rearranged form of amorphous HfO2 with F, then modified (added HF: 5.0 per nm²), recoil ejection of HF from the surface, recoil group: whole HF, direction: outward normal, surface attachment: 1 F-Hf bond, depth of group's F below highest atom: 2.49 Å, cell: 1.19 nm², temperature: 0 K
functional: r²SCAN molecular dynamics
remark: not checked against measurements; may be off, as the trajectory didn't conserve energy well; a learned potential made the glass; the threshold for a recoil of one of its atoms alone could be quite different
recoil ejection threshold: 1.57 eV
threshold recoil energy normalized to the frozen-atom removal energy: 0.86

(0001) surface of ruthenium, initially bare, with 1.3 sulfur atoms added per square nanometer, recoil ejection of S from the surface, primary knock-on atom S in the topmost position, 3 S–Ru bonds to the slab, directed along the normal toward vacuum, 0.76 nm² cell, 0 K
functional: r²SCAN molecular dynamics
remark: this method missed its lab check on differences between elements' cohesive energies
recoil ejection threshold: 6.28 eV
threshold recoil energy normalized to the frozen-atom removal energy: 1.04

free monolayer of h-BN, recoil ejection of B from the surface, kick 50° from the outward normal at a random open azimuth to the B atom, which has 3 B-N bonds to the surface and is outermost, 4.06 nm² cell at 0 K
functional: r²SCAN molecular dynamics
remark: it probably has to squeeze past another atom
recoil ejection threshold: 19.9 eV
threshold recoil energy normalized to the frozen-atom removal energy: 1.18

Ge(100)-2×1 fully covered by H-Ge-Ge-H dimers, recoil ejection of H from the surface, momentum imparted along the outward normal to the topmost atom, H, held to the surface by 1 H-Ge bond, 1.28 nm² surface cell at 0 K
functional: r²SCAN molecular dynamics
remark: this method missed its lab check on differences between elements' cohesive energies
recoil ejection threshold: 3.22 eV
threshold recoil energy normalized to the frozen-atom removal energy: 1.02

initially clean Si(100)-p(2×2) (asymmetric dimers) with 5.1 Br/nm² added, recoil ejection of SiBr from the surface, SiBr recoiling as a unit along the outward normal, bound to the surface by 3 Si–Si bonds, its Si initially 2.10 Å below the uppermost atom, 1.18 nm² supercell at 0 K
functional: r²SCAN molecular dynamics
remark: this method missed its lab check on differences between elements' cohesive energies; a weaker kick already tears the group apart; the threshold for a recoil of one of its atoms alone could be quite different
recoil ejection threshold: 16.7 eV
threshold recoil energy normalized to the frozen-atom removal energy: 2.74